Computed values

[DFT-r2SCAN] BaCr2As2 (0 0 1) surface [I4/mmm, no. 139], terminated by half a plane of Ba, with As beneath: surface energy per unit area = 0.71 J/m²
[r²SCAN+rVV10] ordered Bi2Te2.5Se0.5 (2 0 1) surface [C2/m, no. 12], terminated by half a plane of Se, with Te beneath: surface energy per unit area = 0.24 J/m²
[DFT-r2SCAN] ScPdPtGa (1 0 0) surface [F-43m, no. 216], terminated by half a plane of PdPt, with ScGa beneath: surface energy per unit area = 1.67 J/m²
[DFT-r2SCAN] CsCl-type NiGa (1 1 1) surface, terminated by half a plane of Ga, with Ni beneath: surface energy per unit area = 1.63 J/m²
[r²SCAN+rVV10] CuPt2F12 (0 1 1) surface [P-1, no. 2], F-terminated, with F and F beneath: surface energy per unit area = 0.39 J/m²
[DFT-r2SCAN] CuAl3As2Se2 [P-4m2], (001) surface, ending in half a plane of Cu over Se: surface energy per unit area = 0.32 J/m²
[DFT-r2SCAN] ZrCrP (2 1 0) surface [Pnma, no. 62], P-terminated, with Zr beneath: surface energy per unit area = 1.69 J/m²
[DFT-r2SCAN] Mg2Au3Al (1 1 0) surface [Cmmm, no. 65], terminated by half a plane of Au, with Mg, Au and Al beneath: surface energy per unit area = 1.04 J/m²
[DFT-r2SCAN] Zr3Co (0 1 0) surface [Cmcm, no. 63], Zr-terminated, with 2 Zr beneath: surface energy per unit area = 1.49 J/m²
[DFT-r2SCAN] CaPdAl (0 1 0) surface [Pbcm, no. 57], terminated by half a plane of Al, with Ca beneath: surface energy per unit area = 1.24 J/m²
[r²SCAN+rVV10] La4C2Br5 (0 0 1) surface [Immm, no. 71], LaBr2-terminated, with C beneath: surface energy per unit area = 0.28 J/m²
[r²SCAN+rVV10] C6H2Cl3OTl [C2/c], (001) surface, ending in H over Cl: surface energy per unit area = 0.13 J/m²
[DFT-r2SCAN] alpha-NaFeO2-type SrHfN2 [R-3m], (21-34) surface, ending in SrHfN2 over SrHfN2: surface energy per unit area = 1.21 J/m²
[DFT-r2SCAN] CoBe5 (1 0 0) surface [F-43m, no. 216], terminated by half a plane of Be, with 2 Be beneath: surface energy per unit area = 2.66 J/m²
[DFT-r2SCAN] CeCoAl (0 0 1) surface [C2/m, no. 12], Ce-terminated, with CoAl beneath: surface energy per unit area = 1.30 J/m²
[DFT-r2SCAN] YbSe2 [P4/nmm], (001) surface, ending in Se over Yb: surface energy per unit area = 0.46 J/m²
[DFT-r2SCAN] LaIr2Ge2 (1 0 0) surface [P4/nmm, no. 129], LaIr2Ge2-terminated, with LaIr2Ge2 beneath: surface energy per unit area = 1.34 J/m²
[DFT-r2SCAN] white tin (Sn), (1 1 0) face, Sn-terminated, with Sn beneath: surface energy per unit area = 0.59 J/m²; vs experiment: Sn (I41/amd): mean surface energy = 0.685 J/m² (in Sn vapour, wire stretching)
[DFT-r2SCAN] CaBe2Ge2-type LaNi2As2 (1 0 0) surface, LaNi2As2-terminated, with LaNi2As2 beneath: surface energy per unit area = 1.02 J/m²
[DFT-r2SCAN] EuSi2 (1 1 2) surface [I4_1/amd, no. 141], Si-terminated, with Eu beneath: surface energy per unit area = 0.79 J/m²
[DFT-r2SCAN] Heusler Cu2ZrAl (1 1 0) surface, Cu2ZrAl-terminated, with Cu2ZrAl beneath: surface energy per unit area = 1.89 J/m²
[DFT-r2SCAN] BaAg2Ge2 (1 1 2) surface [I4/mmm, no. 139], Ge-terminated, with BaAg2 beneath: surface energy per unit area = 0.68 J/m²
[DFT-r2SCAN] UPb [I41/amd], (112) surface, ending in UPb over UPb: surface energy per unit area = 0.83 J/m²
[DFT-r2SCAN] IrGe (1 0 1) surface [Pnma, no. 62], Ge-terminated, with Ir2Ge beneath: surface energy per unit area = 1.76 J/m²
[DFT-r2SCAN] xenotime-type EuAsO4 (1 1 0) surface, terminated by 2 O, with EuAs beneath: surface energy per unit area = 0.86 J/m²
[DFT-r2SCAN] BaSrHfSnO6 (1 1 0) surface [F-43m, no. 216], terminated by half a plane of O, with BaSrHfSnO2 beneath: surface energy per unit area = 1.45 J/m²
[DFT-r2SCAN] TbAl2 [Fd-3m], (110) surface, ending in half a plane of Al over TbAl: surface energy per unit area = 1.44 J/m²
[DFT-r2SCAN] GdCoSi2 (0 1 0) surface [Cmcm, no. 63], Si-terminated, with Gd beneath: surface energy per unit area = 1.71 J/m²
[DFT-r2SCAN] Sc5Ge2Te2 [Cmce], (100) surface, ending in Te over 2 Sc: surface energy per unit area = 0.44 J/m²
[DFT-r2SCAN] Sr2CaMg [P4mm], (100) surface, ending in half a plane of SrCa over SrMg: surface energy per unit area = 0.54 J/m²
[r²SCAN+rVV10] K2CdSb(SH)S3 (0 0 1) surface [P-1, no. 2], K-terminated, with Sb beneath: surface energy per unit area = 0.39 J/m²
[r²SCAN+rVV10] α-Mg3Sb2 (10-11) surface, Mg-terminated, with Sb beneath: surface energy per unit area = 0.52 J/m²